H at the Σ3 symmetric tilt boundary with (111) boundary plane and [1-10] tilt axis in fcc Cu, one solute atom per 0.66 nm²
functional: r2SCAN meta-GGA
remark: only its sign was checked against measurements
Rice-Wang change in the work of separation per solute atom (negative if embrittling) (solute at its most stable site on either fracture surface): -0.76 eV
change in the work of separation per area (solute at its most stable site on either fracture surface): -0.18 J/m²

Ti at the (10-11)[1-210] symmetric tilt grain boundary in hcp Ru, one solute atom per 0.66 nm²
functional: r2SCAN meta-GGA
remark: only its sign was checked against measurements
Rice-Wang change in the work of separation per solute atom (negative if embrittling) (solute left where the cleavage finds it): 0.04 eV
change in the work of separation per area (solute left where the cleavage finds it): 0.01 J/m²

O at the fcc Rh Σ9 (221)[1-10] symmetric tilt GB, one solute atom per 0.87 nm²
functional: r2SCAN meta-GGA
remark: only its sign was checked against measurements; the host has moments that may be an artifact
Rice-Wang change in the work of separation per solute atom (negative if embrittling) (solute at its most stable site on either fracture surface): -2.32 eV
change in the work of separation per area (solute at its most stable site on either fracture surface): -0.43 J/m²

S at the Σ3 symmetric tilt boundary with (112) boundary plane and [1-10] tilt axis in fcc Ir, one solute atom per 0.72 nm²
functional: RPBE
remark: only its sign in r2SCAN was checked against measurements
Rice-Wang change in the work of separation per solute atom (negative if embrittling) (solute at its most stable site on either fracture surface): -3.71 eV

Σ3 (112)[1-10] symmetric tilt CSL boundary in CsCl-type RuAl with Ru substituted by Sn, one solute atom per 0.87 nm²
functional: DFT (PBEsol)
remark: not checked against measurements
Rice-Wang change in the work of separation per solute atom (negative if embrittling) (solute at its most stable site on either fracture surface): -2.87 eV

Mn segregated at the Σ5 (310)[001] symmetric tilt grain boundary in bcc Mo, one solute atom per 0.78 nm²
functional: RPBE
remark: only its sign in r2SCAN was checked against measurements
Rice-Wang change in the work of separation per solute atom (negative if embrittling) (solute at its most stable site on either fracture surface): -0.68 eV

Si at the coincidence interface of Ir(111) with O-terminated α-quartz SiO2(0001), one solute atom per 0.83 nm², matched at 13:4 surface cells, rotated by 13.9°, SiO2 strained by -0.4% and -0.4%
functional: DFT (PBEsol)
remark: the same calculation in r2SCAN missed its lab check; an idealized interface, with no sites tried inside the SiO2; the partner has distorted; a lower, rearranged form isn't counted; the fracture surfaces are metastable; the bare oxygen-rich face may have a lower form
Rice-Wang change in the work of separation per solute atom (negative if embrittling) (solute on the Ir fracture surface): 1.97 eV

Cl-for-Ni substitution at the Σ9 (221)[1-10] STGB of CsCl-type NiAl, one solute atom per 0.74 nm²
functional: r2SCAN meta-GGA
remark: not checked against measurements; the fracture surfaces are metastable; a lower, rearranged form isn't counted; the cut leaves faces that lie above the crystal's plain ones
Rice-Wang change in the work of separation per solute atom (negative if embrittling) (solute at its most stable site on either fracture surface): -4.81 eV
change in the work of separation per area (solute at its most stable site on either fracture surface): -1.04 J/m²
free-surface segregation energy from a substitutional site in bulk NiAl (negative if bound) (solute at its most stable site on either fracture surface): -6.07 eV